scalar-relativistic LDA run on isolated neutral Ge–W diatomic system, b = 0 trajectory on the lowest electronic state found, as a function of relative translational energy (remark: not checked against measurements) finished: distance of closest approach (at 300 eV) = 0.887 Å, distance of closest approach (at 1000 eV) = 0.663 Å, distance of closest approach (at 3000 eV) = 0.4891 Å
ωB97X-D3(BJ) run on gaseous WF3(OH)⁻, doublet, anion of: trifluoro(hydroxo)tungsten finished: highest Hirshfeld spin population on one F atom = 0.07, Hirshfeld spin population on the hydroxo ligand = -0.01
HSE06 run on monoclinic InGaZnO4 (P2/m, #10), substitutional F impurity at the O site neighboring a substitutional Li impurity at the Zn site, Ga and Zn ordered in rows, charge +2, spin 1, on the O site with 3 In and 1 Zn at a mean 2.12 Å, about C1 symmetry, nucleus: Li with 4 O at 1.87 to 2.11 Å and 1 F at 2.04 Å, part of the defect, 1.96 Å from the atom with the most spin finished: isotropic ⁷Li hyperfine coupling a = -2.77 MHz, axial ⁷Li hyperfine coupling b (A∥ = a + 2b) = 1.53 MHz, quadrupole coupling eQVzz/h of ⁷Li = 0.13 MHz, net spin on the atom (in its Voronoi cell) = -0.008 electrons, net s spin on the atom (in its PAW sphere) = -0.001 electrons, net p spin on the atom (in its PAW sphere) = -0.001 electrons
optB88-vdW//rev-vdW-DF2 run on NHN adsorbed on Ru(10-15) (remark: the same calculation in rev-vdW-DF2 missed its lab check) finished: formation energy (against NH3(g) and H2(g)) = 0.26 eV
HSE06 ΔSCF run on SiO2 on Si(001) (model 3), Si atom (bonded to 1 F at 1.61 Å and 3 Si at 2.31 to 2.37 Å; bonded to the added F; 0.9 Å into the Si from the interface) at a Si dangling bond (backed by three Si, a centre of the Pb family) with added F (charge 0; 0.5 Å into the Si from the interface) in a stack (remark: atoms' shifts narrowly missed their lab check; one small model of the interface; the frozen core made Si's shifts 12% too large in test molecules) finished: core-level Si 2p binding-energy shift (relative to the same atom without the defect) = 1.00 eV
HSE06 run on monoclinic HfO2 (P21/c), W on Hf's site next to a vacancy of O, in its lowest form at each charge (remark: not checked against measurements) finished: relaxation volume (charge 0) = -4.1 Å³
PBEsol at r²SCAN's lattice run on alpha-quartz SiO2 (P3_221, #154), substitutional Hf impurity at the Si site neighboring interstitial O, q = -1, point group C1 finished: bond length O-Si (at the defect) = 1.787 Å
RPBE//rev-vdW-DF2 run on TaNCl2* dissociation into TaCl2* and N* on the N-terminated ε-TaN(10-11) surface (remark: this method puts whole depositions too far uphill) finished: reaction energy (each species adsorbed separately) = 1.06 eV
harmonic transition-state theory on RPBE//rev-vdW-DF2 run on N2H4* + Cl* → NH2NH* + HCl* over Rh(111) at an Cl precoverage of 4.0 per nm², slab cell with a surface area of 1.01 nm² (remark: an adsorbed state may be short-lived) finished: log10 of the backward rate constant in s⁻¹ (300 °C, per site at unit coverages) = 11.3
r²SCAN + Boltzmann transport run on bcc W(100) with one surface W vacancy per cell, periodic surface cell of 161 Å² (remark: this method missed its lab check; the bare face reconstructs in this cell) finished: diffuseness 1 - p of electron scattering (share of drift momentum lost, 0 if specular) = 0.642, added resistivity times thickness per surface of a thick film = 12.49 μΩ cm nm, diffuse-scattering cross-section per defect = 34.4 Å², rise in resistivity times thickness over the clean surface's, scaled to one defect per nm² = 6.70 μΩ cm nm
LAK on r²SCAN geometries run on indium zinc oxide (amorphous, 1 In per 3 Zn), Zn atom (bonded to 4 O; 3.10 Å from the defect) at an O vacancy holding two H (charge 0; as two H on metals; the missing O was bonded to 1 In and 3 Zn; nearest metals Zn at 2.1 Å, Zn at 2.1 Å, Zn at 2.3 Å, In at 2.3 Å and Zn at 3.2 Å) (remark: such values missed their lab check; a learned potential made the glass) finished: quadrupole coupling C_Q of ⁶⁷Zn = 23.6 MHz
RPBE on rescaled r²SCAN geometries run on IrAl (Pm-3m), interstitial O, under 1 bar each of H2O and H2, if no compound forms (remark: not checked against measurements; the real crystal is probably full of vacancies, unlike this ideal one) finished: log10 of the solubility in O atoms per host atom (100 °C) = -47.2, log10 of the solubility in O atoms per host atom (400 °C) = -26.9, log10 of the solubility in O atoms per host atom (800 °C) = -17.3
r²SCAN+rVV10 run on β-ZrF4(100) + 1 ZrF4 unit, reaction Zr(hfac)4* → Zr(hfac)4(g) at the added Zr atom (originally bonded to 6 F), 1.54 nm² slab cell (remark: not checked against measurements; a state may be metastable; crowded by its periodic images) finished: desorption energy of the etch product = 2.28 eV
PBEsol run on B-substituted wurtzite Al0.75Sc0.25N (8.33% cation-site substitution), (0001)-oriented film at -3% biaxial strain, single Al32Sc12B4N48 special quasirandom structure (remark: not checked against measurements) finished: lattice constant a = 3.114 Å, lattice constant c = 5.096 Å
B3LYP-D4/C-PCM with 12 explicit outer waters run on [Hf(C2H4NO2)(OH)5]²⁻ dissolved in water, pentagonal bipyramidal, singlet, ligand bound by 1 amine N and 1 carboxyl O; ligand, in any protonation state: glycinate finished: mean bond length from Hf to the ligand's carboxyl O = 2.295 Å, mean bond length from Hf to the ligand's amine N = 2.428 Å, mean bond length from Hf to hydroxide = 2.131 Å, number of hydrogen bonds donated to the outer waters = 2, number of hydrogen bonds accepted from the outer waters = 11
r²SCAN+rVV10//rev-vdW-DF2 run on SiBrCl2* dissociation to SiBrCl* + Cl* over the hexagonal MoSi2(10-11) surface with Si termination (remark: the same calculation in rev-vdW-DF2 missed its lab check; the surface itself rearranges) finished: activation barrier from the adsorbed reactant = 0.30 eV